Calculated properties

## rocksaline MgMoN<sub>2</sub>, at p = 3 GPa
DFT-PBEsol results
remark: without LO-TO splitting
maximum zone-center phonon frequency (no LO-TO splitting): 791 1/cm

## Cs4H2ClBr [P2/m], at 6 GPa
WC results
remark: without LO-TO splitting
maximum zone-center phonon frequency (no LO-TO splitting): 855 1/cm

## Ba2SrSb2 [P-3m1]
DFT-r2SCAN results
remark: without LO-TO splitting
maximum zone-center phonon frequency (no LO-TO splitting): 119 1/cm

## ordered In<sub>0.8</sub>Ga<sub>0.2</sub>P [R3m]
DFT-r2SCAN results
remark: without LO-TO splitting
maximum zone-center phonon frequency (no LO-TO splitting): 364 1/cm

## MgCdSn<sub>2</sub>Bi<sub>4</sub> [I-4]
DFT-r2SCAN results
remark: without LO-TO splitting
maximum zone-center phonon frequency (no LO-TO splitting): 232 1/cm

## CdSiN<sub>2</sub> [I-42d], at p = 10 GPa
DFT-PBEsol results
remark: without LO-TO splitting
maximum zone-center phonon frequency (no LO-TO splitting): 950 1/cm

## SrAgZnGa [R3m]
DFT-HSE06 results
remark: without LO-TO splitting
maximum zone-center phonon frequency (no LO-TO splitting): 177 1/cm

## K<sub>2</sub>Li<sub>2</sub>SeTe [P4mm], +2.4% [110] uniaxial strain, lateral dimensions fixed
PET-OMat-S (machine-learned potential) results
remark: without LO-TO splitting
maximum zone-center phonon frequency (no LO-TO splitting): 329 1/cm

## Ga<sub>4</sub>Al<sub>2</sub>P<sub>3</sub>As<sub>3</sub> [P-4m2], uniaxial strain ∥ [100]: +4.5%
DFT-r2SCAN results
remark: without LO-TO splitting
maximum zone-center phonon frequency (no LO-TO splitting): 426 1/cm

## Ca<sub>2</sub>MgPd<sub>2</sub> [Immm]
DFT-r2SCAN results
remark: without LO-TO splitting
maximum zone-center phonon frequency (no LO-TO splitting): 278 1/cm

## Al<sub>2</sub>TeSe<sub>4</sub> [I4/m]
DFT (LDA) results
remark: without LO-TO splitting
maximum zone-center phonon frequency (no LO-TO splitting): 408 1/cm

## L10 FePt [P4/mmm], at 12 GPa
DFT-r2SCAN results
remark: without LO-TO splitting
maximum zone-center phonon frequency (no LO-TO splitting): 269 1/cm